First-principles data

Task: estimate the r2SCAN result for monoclinic IrSnS (P2_1/c).
Answer: computed bandgap energy 0.65 eV

Q: What does PBEsol give for cubic WFeCo4 (F-43m)?
A: The computed bandgap energy is 0.00 eV.

Task: estimate the r2SCAN result for a sheet of Sc2Se3 (two layers, turned 180°, Se over a deeper Se).
Answer: computed bandgap energy 1.80 eV

Task: estimate the OFR2 result for cubic MnFe (Pm-3m).
Answer: computed bandgap energy 0.00 eV

Task: estimate the r2SCAN+rVV10 result for tetragonal FeIr2Co (P4/mmm).
Answer: computed bandgap energy 0.00 eV

Q: What does optB88-vdW give for monoclinic Hg2Mg4S2Te3Se (Cm)?
A: The computed bandgap energy is 0.49 eV.

Q: What does PBEsol give for orthorhombic VMnCr (Cmme) ((2+2) SL)?
A: The computed bandgap energy is 0.00 eV.

Q: What does M05-2X give for orthorhombic ordered K0.5Rb0.5BrF (Cmmm) ((1+1) SL)?
A: The computed bandgap energy is 6.39 eV.

Q: What does HSE06@PBE give for orthorhombic ordered Li0.5Na0.5Ta0.5Nb0.5Se3 (Amm2) ((2+2) SL)?
A: The computed bandgap energy is 1.79 eV.

Task: estimate the rev-vdW-DF2 result for trigonal ordered BiSeI0.5Cl0.5 (P3m1) ((2+2) SL).
Answer: computed bandgap energy 0.81 eV

Task: estimate the PBEsol result for trigonal Cs2MoI3Br3 (P3m1) ((1+1) SL).
Answer: computed bandgap energy 0.00 eV

Task: estimate the PBEsol result for orthorhombic BSiGeAs (I2_12_12_1) ((1+1) SL).
Answer: computed bandgap energy 0.00 eV